Computed values

PBEsol run on orthorhombic Zr4CN3 [Cmmm], +0.75% biaxial strain in the (001) plane finished: mean density of states in a window of roughly ±0.2 eV centred on EF = 0.288 states/eV per atom
LDA run on Sb4S3Se3, atomically thin sheet, +1% biaxial strain in its plane finished: calculated direct gap Eg,dir = 1.077 eV
PET-OMat-S (machine-learned potential) run on monoclinic SnSiGe2 [C2/m], +2% biaxial strain in the (001) plane, other dimensions held finished: elastic strain energy = 8.141 meV atom⁻¹, average in-plane stress (σxx + σyy)/2 (tensile > 0) = 2.410 GPa
MEAM (force field) run on Fe2Mn [I4/mmm], -4.5% uniaxial strain along [110] finished: average volume per atom = 12.0 Å³ per atom
PET-OMat-S (machine-learned potential) run on monoclinic NiTi2S2Se2 [Cm], -3% uniaxial strain along [100] finished: elastic strain energy = 5.585 meV atom⁻¹, uniaxial stress (+ tensile, − compressive) = -3.412 GPa
PBE+D3(BJ) run on hexagonal WMoS2Se2 [P-6m2], +1.5% uniaxial strain along [1-100] (remark: without LO-TO splitting) finished: ω_max(Γ) = 421 cm-1
r²SCAN run on tetragonal InAlAsSb [P-4m2] finished: a-axis length = 4.331 Å, c lattice constant = 12.28 Å, calculated density = 4.882 g/cc, mean nearest-neighbour distance = 2.609 Å
PET-MAD-S 1.6 (machine-learned potential) run on tetragonal TiMoN [I41md], -1.2% uniaxial strain along [100] finished: average volume per atom = 12.0 Å³ per atom
PBEsol run on monoclinic Pb3Ti2SnO9 [Cm], +1.5% shear strain between [001] and [010] (remark: doubtful) finished: hole effective mass mh* harmonically averaged over directions = 0.587 m_e
PET-OMat-S (machine-learned potential) run on ZnGeI4, sheet (remark: without LO-TO splitting) finished: ω_max(Γ) = 176 cm-1
PBEsol run on orthorhombic WPtPd [Imm2], -3.6% biaxial strain in the (001) plane finished: average volume per atom = 14.2 Å³ per atom
MACE-MPA-0 (machine-learned potential) run on C54 TiSi2 [Fddd], -1.5% uniaxial strain along [100] finished: elastic strain energy = 2.263 meV atom⁻¹, uniaxial stress (+ tensile, − compressive) = -3.533 GPa